Calculations on Sr2Ru4Si2AsP (Amm2) with PBEsol (remark: doubtful: it relaxed to a cell whose proportions differ from the given one's by over 8%) yield an energy of formation of -0.77 eV/atom.
With r²SCAN, we obtain for trigonal ZnBaPH (P3m1, no. 156) a lattice constant a of 4.223 Å, a lattice constant c of 5.038 Å, a density of 5.009 g/cm³ and a mean distance to the nearest neighbour of 2.107 Å.